Computed values

Q: What does HSE06 hybrid DFT give for N on O's site in monoclinic HfO2 in P21/c (on the O site with 3 Hf neighbours at a mean 2.08 Å, net spin 0 μB at charge +3 and 1 μB at charge +2, in a metastable form at charge +3) (remark: one charge is never the lowest (negative U); a lower electronic state was found; such values missed their lab check)?
A: The FWHM at 0 K of the luminescence from electron capture by a centre of charge +3 is 0.60 eV.

Q: What does DD-r²SCAN give for nitrogen-site selenium (Se_N) in β-Si3N4 (on the N site with 3 Si neighbours at a mean 1.73 Å, net spin 1 μB at charge +2 and 0 μB at charge +1, in a metastable form at charge +1) (remark: such values missed their lab check)?
A: The FWHM at 0 K of the luminescence from electron capture by a centre of charge +2 is 0.63 eV.

Q: What does r2SCAN meta-GGA give for the chromium interstitial (Cr_i) in diamond cubic Si in Fd-3m (net spin 5 μB at charge +1 and 4 μB at charge 0) (remark: such values missed their lab check)?
A: The emission FWHM at 0 K for hole capture in charge state 0 is 0.08 eV.

Task: estimate the r2SCAN meta-GGA result for silicon-site manganese (Mn_Si) in 4H-SiC in P63mc (on the quasi-cubic site of Si, net spin 3 μB at charge 0 and 4 μB at charge -1) (remark: such values missed their lab check).
Answer: FWHM at 0 K of the luminescence from electron capture by a centre of charge 0 0.40 eV

Q: What does DD-r²SCAN give for the molybdenum interstitial (Mo_i) in wurtzite GaN in P63mc (net spin 0 μB at charge +4 and 1 μB at charge +3, in a metastable form at charge +3) (remark: a lower electronic state was found; such values missed their lab check)?
A: The FWHM at 0 K of the luminescence from electron capture by a centre of charge +4 is 0.44 eV.